DFT results

TPSS run on Cs2NaLiSiO4 in P1 (remark: doubtful: it includes the strain energy of another functional's geometry) finished: E_mix (ref. Cs2Li2SiO4 and Cs2Na2SiO4, both P-1) = 18.15 meV atom⁻¹
MACE-MPA-0 (machine-learned potential) run on Cs4Na3LiSi2O8 in P1 (remark: doubtful: the cell and its end members may not have kept one structure) finished: E_mix (ref. Cs2Li2SiO4 and Cs2Na2SiO4, both P-1) = 9.354 meV atom⁻¹